First-principles data

formula, space group, experiment, method, result
MnNaTe₂, P-3m1, "MnNaTe2 (P3m1): density = 4.068 g/cm³ (single crystal, X-ray density, single-crystal X-ray diffraction)", r2SCAN meta-GGA, ρ 5.10 g/cm^3; decomposition energy ΔEd (compound minus competing phases) 35 meV per atom; cohesive energy Ec 2.93 eV atom⁻¹; DOS(EF) 0.54 per eV per atom
TlTiVO5, Pnma, -, r²SCAN+U, ρ 5.94 g/cm^3; decomposition energy ΔEd (compound minus competing phases) 34 meV per atom
Zn5Be4Fe3Si6O24, P1, -, r²SCAN+U, ρ 3.84 g/cm^3; decomposition energy ΔEd (compound minus competing phases) 19 meV per atom
CsI₅Sn₂, C2/m, -, r²SCAN+rVV10, ρ 4.69 g/cm^3; decomposition energy ΔEd (compound minus competing phases) 40 meV per atom; cohesive energy Ec 2.67 eV atom⁻¹
LaPtSi₂, Cmcm, -, r2SCAN meta-GGA, ρ 8.23 g/cm^3; decomposition energy ΔEd (compound minus competing phases) -23 meV per atom; cohesive energy Ec 5.84 eV atom⁻¹; DOS(EF) 0.33 per eV per atom
NaSbTeO6, P42nm, -, r²SCAN+rVV10, ρ 5.88 g/cm^3; cohesive energy Ec 4.07 eV atom⁻¹
COs₇V₂, R3m, -, r2SCAN meta-GGA, ρ 18.56 g/cm^3; cohesive energy Ec 7.55 eV atom⁻¹; DOS(EF) 0.52 per eV per atom
B₂Cu₅Pd₅, F-43m, -, r2SCAN meta-GGA, ρ 9.93 g/cm^3; decomposition energy ΔEd (compound minus competing phases) 27 meV per atom; cohesive energy Ec 4.51 eV atom⁻¹; DOS(EF) 0.28 per eV per atom
CuTi₂Zn, Fm-3m, -, r2SCAN meta-GGA, ρ 6.24 g/cm^3; decomposition energy ΔEd (compound minus competing phases) 61 meV per atom; cohesive energy Ec 3.83 eV atom⁻¹; DOS(EF) 0.79 per eV per atom
Mg₁₉N₁₈Zn₈, R3m, -, r2SCAN meta-GGA, ρ 3.74 g/cm^3; decomposition energy ΔEd (compound minus competing phases) 21 meV per atom; cohesive energy Ec 3.58 eV atom⁻¹
GaAlBi2, I-42d, -, r²SCAN+rVV10, ρ 6.73 g/cm^3; decomposition energy ΔEd (compound minus competing phases) 19 meV per atom; cohesive energy Ec 2.95 eV atom⁻¹; DOS(EF) 0.00 per eV per atom
CaHMnN, P2₁/m, -, r2SCAN meta-GGA, ρ 3.43 g/cm^3; decomposition energy ΔEd (compound minus competing phases) 37 meV per atom; cohesive energy Ec 3.82 eV atom⁻¹
BiCa₃LaTe₃, P4/mmm, -, r2SCAN meta-GGA, ρ 5.21 g/cm^3; decomposition energy ΔEd (compound minus competing phases) 56 meV per atom; cohesive energy Ec 4.13 eV atom⁻¹
TcGa2Ge, Cmce, -, r²SCAN+rVV10, ρ 7.11 g/cm^3; cohesive energy Ec 4.21 eV atom⁻¹; DOS(EF) 0.198 per eV per atom
NiAs-type magnesium polonide, -, "density = 6.7 g/cm³ (NiAs type, calculated from lattice parameters)", r²SCAN+rVV10, ρ 6.80 g/cm^3; cohesive energy Ec 2.85 eV atom⁻¹
Hf₂O₉Ta₂, Pma2, -, r2SCAN meta-GGA, ρ 7.91 g/cm^3; decomposition energy ΔEd (compound minus competing phases) 29 meV per atom; cohesive energy Ec 7.56 eV atom⁻¹